Computed values

Crystal; Symmetry; Case; Method; Result
AuAg2In2; No. 41; -; PBE; near-Fermi-level density of states (DOS, window half-width ≈ 0.2 eV) 0.375 states/eV per atom
IrPt3Al4; Pm; -; PBE; near-Fermi-level density of states (DOS, window half-width ≈ 0.2 eV) 0.349 states/eV per atom
Nb2CoCuSn2; P3m1; +3% uniaxial strain along [1-100]; PBEsol; "near-Fermi-level density of states (DOS, window half-width ≈ 0.2 eV) 0.821 states/eV per atom; E(ε) − E(0) 5.329 meV atom⁻¹; longitudinal stress in uniaxial tension (+) or compression (−) 3.040 GPa"
Ga2CCl2; No. 164; -; LDA; near-Fermi-level density of states (DOS, window half-width ≈ 0.2 eV) 0.118 states/eV per atom
Mg3GaP; Pm-3m; -; RPBE; "near-Fermi-level density of states (DOS, window half-width ≈ 0.2 eV) 0.547 states/eV per atom; arithmetic mean of the Voigt and Reuss shear moduli 18.31 GPa; E_Hill 47.60 GPa; C11 80.28 GPa; C12 19.41 GPa; C44 12.86 GPa"
MgLa6Al; No. 123; under uniaxial strain of +3% in the [001] direction; r2SCAN+D3(BJ)-ATM; "near-Fermi-level density of states (DOS, window half-width ≈ 0.2 eV) 1.280 states/eV per atom; E(ε) − E(0) 3.596 meV atom⁻¹; longitudinal stress in uniaxial tension (+) or compression (−) 1.221 GPa"
HfZrNi6; P-6m2; -1% biaxial strain in the (10-10) plane; vdW-DF-C09; near-Fermi-level density of states (DOS, window half-width ≈ 0.2 eV) 0.243 states/eV per atom
AlB2N2P; Imm2; -3.6% biaxial strain in the (001) plane, other dimensions held; PBEsol; "near-Fermi-level density of states (DOS, window half-width ≈ 0.2 eV) 0.109 states/eV per atom; E(ε) − E(0) 38.41 meV atom⁻¹; mean in-plane normal stress in the tension-positive convention -14.16 GPa"